DFT results

Q: What does r2SCAN meta-GGA give for Ba₄SrO₅ in I4/m, tetragonal?
A: The E_f is -2.79 eV/atom.

Q: What does r2SCAN meta-GGA give for the ThCr2Si2-type BaRh₂As₂ (101) surface (As-terminated, with Rh beneath)?
A: The vertical relaxation of surface arsenic (negative towards the centre of the slab) is 0.04 Å.

Q: What does r2SCAN meta-GGA give for the BaZn₂O₃ (010) surface in Immm, orthorhombic (BaZn₂O₃-terminated, with BaZn₂O₃ beneath)?
A: The theoretical E_g(surface) is 2.11 eV.

Q: What does r2SCAN meta-GGA give for the BaMgInAl₂ (001) surface in Imm2, orthorhombic (terminated by half a layer of Ba, with In beneath and, on the other side, terminated by half a layer of Ba, with Al beneath)?
A: The mean surface energy γ is 0.93 J m⁻² and the tensile surface stress averaged over both faces and all in-plane directions is 0.6 N/m.